Computed values

## low-k organosilicate glass (SiCOH) with a 1:3 CH3:Si ratio (Si₃₀C₁₀O₅₅H₃₀ supercell), reaction Si-O + H2 → Si-H + H-O of one molecule with one Si-O bond, for one representative 1.61 Å Si–O bond, attacked Si coordinated by 4 O, leaving O by 2 Si, Si–O–Si angle 132°
r2SCAN+rVV10 results
remark: this method missed its lab check on reaction energies; the glass is a bond-switching model
Gibbs free energy of reaction at 25 °C with each gas at 1 bar: 2.13 eV
Gibbs free energy of reaction at 400 °C with each gas at 1 bar: 2.60 eV
Gibbs free energy of reaction at 900 °C with each gas at 1 bar: 3.23 eV

## In + W system (two neutral atoms in free space), CM-frame energies, classical scattering off the repulsive wall of the lowest electronic state found
scalar-relativistic PBE0 results
remark: not checked against measurements
elastic momentum-transfer cross section Q_m at 100 eV: 5.51 Å²
elastic momentum-transfer cross section Q_m at 300 eV: 3.53 Å²
elastic momentum-transfer cross section Q_m at 1000 eV: 2.04 Å²
elastic momentum-transfer cross section Q_m at 3000 eV: 1.15 Å²

## W(110) (clean surface), reaction Hf(NEtMe)4 → C12H31HfN4* + H* (by C-H scission; Hf(NEtMe)4 = tetrakis(ethylmethylamido)hafnium) at a full inhibitor layer of pyridine (bound by pyridine → C5H4N* + ½ H2; 4.7 per nm²), less one molecule per cell,, 1.48 nm² periodic slab model
r2SCAN+rVV10 results
remark: not checked against measurements; the inhibitors move aside, over an unknown barrier
transition-state energy referenced to the reactants at infinite separation: 0.43 eV
ΔE‡ (from the adsorbed state): 1.57 eV
transition-state energy difference between the inhibited and uninhibited surfaces (inhibited − uninhibited, each at its best site): 3.84 eV
ΔE_r for forming the adsorbed products from the non-interacting reactants: -0.68 eV

## Ti2ReB2 (P4/mbm), r2SCAN structure
HSE06 hybrid DFT results
ρ₀λ product along a (constant mean free path approximation): 31.6 ×10⁻¹⁶ Ω m²
ρλ along the c axis at constant λ: 11.2 ×10⁻¹⁶ Ω m²
ρ_0λ from the directionally averaged conductivity in the constant-mean-free-path approximation: 19.7 ×10⁻¹⁶ Ω m²

## gas-phase dissociative ionization e⁻ + Zr(OMe)2 → Zr(OMe) + OCH3⁺ (rearranged) + 2 e⁻
CCSD(T)//ωB97X-D3(BJ) results
remark: not checked against measurements; a ground state's spin is unsure
0 K thermochemical threshold energy: 12.06 eV

## a-SiO₂ with an OH site density of 4.1 sites/nm², reaction O-H* + Hf(NMe2)4 → O-Hf(NMe2)3* + HNMe2 (Hf(NMe2)4 = tetrakis(dimethylamido)hafnium) at a full inhibitor layer of butanoic acid (bound by nPrCOOH + OH* → C4H7O2* + H2O; 3.4 per nm²), 1.45 nm² periodic slab model
optB88-vdW//r2SCAN+rVV10 results
remark: not checked against measurements; one patch of a glass that a learned potential made; the slab has a lower form
ΔE_r for forming the adsorbed products from the non-interacting reactants: -0.85 eV
energy of the separated products relative to the separated reactants: -0.67 eV

## the gas-phase ligand exchange HfCl4 + AlH(CH3)2 → HfHCl3 + Al(CH3)2Cl
collision-limit rate theory on CCSD(T)//ωB97X-D3(BJ) results
remark: not checked against measurements; no saddle was found, and the real rate may be far lower
log10 of the upper-bound bimolecular rate constant in cm³/(molecule·s) at 100 °C (high-pressure limit): -12.7
log10 of the upper-bound bimolecular rate constant in cm³/(molecule·s) at 200 °C (high-pressure limit): -11.8
log10 of the upper-bound bimolecular rate constant in cm³/(molecule·s) at 300 °C (high-pressure limit): -11.2
log10 of the upper-bound bimolecular rate constant in cm³/(molecule·s) at 400 °C (high-pressure limit): -10.8

## the gas-phase dissociative electron attachment e⁻ + AsHMe2 → AsMe2 + H⁻
CCSD(T)//ωB97X-D3(BJ) results
remark: not checked against measurements
0 K thermochemical threshold energy: 2.34 eV

## bare CoSi₂(111) with Si-Co-Si trilayer termination, etch step SF6(g) → 3 F (each on 1 Si) + SF3 (near the surface, with no covalent bond to it), where the SF3 is held as a cation (SF6 breaking its S-F bond), in-plane supercell area: 1.10 nm2
RPBE//r2SCAN+rVV10 results
remark: not checked against measurements
initial-state adsorption energy E_ads (negative values indicate binding): 0.08 eV
product energy with respect to the separated reactants: -3.38 eV

## bare tetragonal SrTiO3(001), SrO-ended, surface Ti atom (bonded to 6 O; 1.9 Å below the surface's top heavy atom; one of 8 alike)
HSE06 ΔSCF on r2SCAN+rVV10 geometries results
remark: its lab check passed, but had no case like this; the real surface's full reconstruction is left out; its calibration, in a metal, may not carry over; less sure for a transition metal in a compound
binding energy E_b of the titanium 2p3/2 level with respect to the vacuum level on a scale anchored to one measured peak: 459.83 eV

## GeH(GeH₃)₂-H + ClO⁻ reaction (aqueous Ge–H oxidation, Ge cluster model), 3 additional explicit water molecules, 1 M etchant, single-step oxidation
ωB97M-V/SMD//B3LYP-D4 results
remark: this method missed its lab check
Gibbs free energy of the reactant complex relative to the separated reactants at 25 °C: 30.7 kJ mol⁻¹
Gibbs energy of the transition state relative to the separated reactants (Ge-O forms, H-O forms, Ge-H breaks and O-Cl breaks, 25 °C): 128.7 kJ/mol
free energy of the product complex with respect to the isolated reactants at 25 °C: -314.3 kJ mol⁻¹

## hydroxylated monoclinic HfO₂(1̄11) surface (2.3 terminal OH/nm², 2.3 bridging OH/nm²), intact adsorbed AlMe2Cl, 0.76 nm⁻² coverage
r2SCAN on r2SCAN+rVV10 geometries results
E_vac(with adsorbate) − E_vac(without adsorbate): 0.27 eV

## layer of (100)-oriented o-Hf₀.₅Zr₀.₅O₂ with an amorphous SiO₂ underlayer, Hf atom (bonded to 5 O at 1.94 to 2.32 Å and 1 Zr at 3.38 Å; 1.8 Å from the defect's centre; 1.5 Å into the orthorhombic Hf0.5Zr0.5O2 from the interface) at an O vacancy (charge -2; 1.8 Å into the orthorhombic Hf0.5Zr0.5O2 from the interface) in a stack
PBEsol ΔSCF on HSE06 geometries results
remark: atoms' shifts narrowly missed their lab check; one small model of the interface; the alloy is an ordered stand-in; the frozen core made Hf's shifts 21% too large in test molecules
ΔE_B(Hf 4f) relative to the same atom in the defect-free system: -1.63 eV
initial-state part of the defect-induced Hf 4f BE shift (same atom, with vs. without the defect): -0.86 eV
screening part of the defect-induced Hf 4f core-level shift (same atom, with vs. without the defect): -0.77 eV

## rutile TiO2 with 2 Al for Ti and 1 O vacancy in 8 formula units, lowest arrangement found, (101) film clamped to the lattice of IrO2, space group P1, the ideal rutile cell's axes, single domain at 0 K and fixed strain
DFT-LDA results
remark: the same calculation in r2SCAN+rVV10 missed its lab check; undoped rutile TiO2 comes out much too soft
average static dielectric constant: 44.5
static relative permittivity along the film normal: 60.2
static dielectric constant ε_0 in the a direction: 33.0
static dielectric tensor component ε_bb: 31.0
static permittivity parallel to the c axis: 69.5

## heavily doped InGaZnO₄ (R3m) in which 3.1×10²¹ aluminum atoms per cm³ replace 25% of the zinc atoms, layered Ga/Zn ordering, periodically repeated neutral impurities, r2SCAN lattice of the pure host crystal, spin-orbit coupling not included
r2SCAN meta-GGA results
remark: not checked against measurements
impurity scattering potential for electrons (rms matrix element times cell volume) at q = 1.12 Å⁻¹ and 2.69 eV from the conduction band edge: 4 eV Å³

## low-density amorphous InGaZnO₄ (5.53 g/cm³), O atom (bonded to 2 In, 1 Ga and 1 Zn; 3.28 Å from the defect) at an O vacancy holding one H (charge -1; as H on metal; the missing O was bonded to 3 In and 1 Ga; nearest metals Ga at 2.0 Å, In at 2.2 Å, In at 2.3 Å, In at 2.7 Å and In at 3.0 Å)
HSE06 on r2SCAN geometries results
remark: such values missed their lab check; a learned potential made the glass; metals trap two of the electrons, and in HSE06 such forms are almost never as stable as charge +1
oxygen-17 quadrupolar coupling C_Q: 3.28 MHz

## amorphous CaMgSi₂O₆ with one added K atom, q = +1, mean over supercells
r2SCAN meta-GGA results
remark: not checked against measurements; a learned potential made the glass
E_m (10 Å, from lowest-energy site): 2.35 eV

## an O vacancy near the interface of amorphous HfO2 on monolayer MoS2, 2.1 Å into the amorphous HfO2 from interface 1, at a site bonded to 3 Hf
TASK results
remark: one site in one model; shallow levels aren't counted; a lower structure may be missing
energetically favored charge state across the whole bandgap of monolayer (ML) MoS₂: 2 e

## clean Si(001)-2×1, band of the rock of CH3 bonded to Si (mixed with the wag of SiH2 bonded to C and Si; 2 modes per cell) at the reacting site after the step SiH3CH3(g) → SiH2CH3* + H* (at the two atoms of one dimer (bare Si and bare Si)), 2.4 nm² cell
DFT (PBEsol) results
remark: the product may have lower forms
intensity-weighted ⟨ν̃_harm⟩: 824 1/cm

## TiSi₂ (Fddd, no. 70), interstitial O, most favorable position, O surrounded by 2 Si and 1 Ti atoms
r2SCAN meta-GGA results
closest O-Si contact: 1.75 Å
closest O-Ti contact: 1.94 Å
separation of the oxygen atom from the closest ideal O-neighboring silicon lattice site: 1.44 Å

## YIrGe₂ (Immm, no. 71), r²SCAN geometry, a < b < c setting
LAK + Boltzmann transport with a constant mean free path results
remark: the same calculation in r2SCAN missed its lab check; so anisotropic that a polycrystal's value can lie far from the mean
ordinary Hall effect (OHE) coefficient in a weak a-axis magnetic field at 295 K (negative for electrons): -24.5 ×10⁻¹⁰ m³/C
ordinary Hall effect (OHE) coefficient in a weak b-axis magnetic field at 295 K (negative for electrons): 4.71 ×10⁻¹⁰ m³/C
low-field ordinary Hall coefficient R_H at 295 K for B ∥ c: 3.95 ×10⁻¹⁰ m³/C
orientationally averaged weak-field ordinary Hall coefficient at 295 K: -5.27 ×10⁻¹⁰ m³/C

## AlP (F4̄3m, no. 216), γ-line for a rigid shift of 1/6[112̄] on the (111) plane, twinning-type slip in the glide set, adjacent to an intrinsic stacking fault
r2SCAN meta-GGA results
magnitude of the slip vector: 2.236 Å

## wurtzite GaN with Mg on 12.5% of the cation sites and Zr on 12.5% of the cation sites, stress-free, one quasi-random Ga36Mg6Zr6N48 cell
r2SCAN+rVV10 results
remark: not checked against measurements
longitudinal bulk acoustic wave velocity along the c axis, open circuit: 7.21 km s⁻¹

## Mo₃CoB₃ (Cmcm, no. 63), r²SCAN geometry, a < b < c setting
r2SCAN + SOC results
Sharvin conductance per unit area through the (111) plane: 0.472 ×10¹⁵ S/m²

## Ru(0001) (clean surface), tetrakis(ethylmethylamido)hafnium adsorbed on a full inhibitor layer of pyridine (bound by pyridine → pyridine*; 2.5 per nm²), less one molecule per cell,, 1.57 nm² periodic slab model
r2SCAN+rVV10 results
remark: not checked against measurements
non-dissociative adsorption energy (negative if bound): -1.41 eV

## H + Hg system (two neutral atoms in free space), lowest electronic state found, relative to the separated-atom limit
scalar-relativistic Hartree-Fock results
remark: not checked against measurements
interatomic potential at 0.7 Å: 45.60 eV
interatomic potential at 0.8 Å: 27.32 eV
interatomic potential at 0.9 Å: 16.57 eV
interatomic potential at 1 Å: 9.999 eV
interatomic potential at 1.1 Å: 5.897 eV
interatomic potential at 1.2 Å: 3.322 eV

## CHC(ads) → CH(ads) + C(ads) on Cu(111)
RPBE//rev-vdW-DF2 results
remark: not checked against measurements
reaction energy with each species adsorbed separately: 2.47 eV

## amorphous phase of Si₂N₂O, reaction Si-O + HCl → Si-Cl + H-O of one molecule with one Si-O bond, for one representative 1.63 Å Si–O bond, attacked Si coordinated by 2 O and 2 N, leaving O by 2 Si, Si–O–Si angle 135°
rev-vdW-DF2 on r2SCAN+rVV10 geometries results
remark: the same calculation in r2SCAN+rVV10 missed its lab check on reaction energies; a learned potential made the glass; the molecule splits at another bond first
energy of reaction from the separated gas molecule and glass, negative when energetically favored: 1.47 eV

## gas-phase abstraction Ru(PhEt)(chd) + H → Ru(cyclo[C(CHCH3)CHCHCHCHCH])(chd) + H2, PhEt: ethylbenzene, chd: 1,3-cyclohexadiene
ωB97M-V//ωB97X-D3(BJ) results
remark: this method missed its lab check on transition metals' reaction enthalpies
ΔH_r(T = 298 K): -52.8 kJ mol⁻¹
reaction Gibbs energy Δ_rG at 100 °C and 1 bar: -61.8 kJ mol⁻¹
reaction Gibbs energy Δ_rG at 200 °C and 1 bar: -64.6 kJ mol⁻¹
reaction Gibbs energy Δ_rG at 300 °C and 1 bar: -67.6 kJ mol⁻¹
reaction Gibbs energy Δ_rG at 400 °C and 1 bar: -70.7 kJ mol⁻¹

## diamond-structure Ge (Fd-3m) in which Al replaces 0.781% of the atoms (N_Al = 3.4×10²⁰ cm⁻³), regularly spaced neutral dopants, constrained to the pristine r2SCAN cell, no SO coupling, CBM assigned to the L point
r2SCAN meta-GGA results
remark: the same calculation in HSE06 missed its lab check; the band edge that is followed isn't the host's outermost in this method
calculated energy gap change of the dopant-free host with an equal number of holes in a homogeneous neutralizing background: 0.004 eV

## GaN, N-site O, q = +1, defect density 1×10²⁰ cm⁻³, without phonon-carrier scattering, orientational average
PBEsol (partly with r2SCAN force constants) + T-matrix and Boltzmann transport results
remark: the same calculation in r2SCAN missed its lab check on dopants that give free carriers; the defect's scattering is probably a little low
κ_L (300 K, defect IFC perturbation only): 184 W/m-K

## BN (P6₃/mmc, no. 194), mode I cleavage on (101̄0), layered hexagonal phase, interplanar spacing of 1.44 Å at the cut, mixed B/N termination on both faces
r2SCAN+rVV10 results
dangling-bond density of the as-cut surface: 12.3 per nm²
elastic stiffness C′_33 (x′_3 along the plane normal): 926 GPa